gaseous TiEtCl, name: chloro(ethyl)titanium by ωB97M-V//ωB97X-D3(BJ) (remark: a ground state's spin is unsure) => Ti 3d weight in the excess-electron MO of the rearranged anion 82 %, Ti 4s weight in the excess-electron MO of the rearranged anion 5 %, share of the molecular orbital holding the rearranged anion's excess electron that falls outside the free atoms' occupied shells 9 %, excess-electron orbital RMS radius, rearranged anion 1.5 Å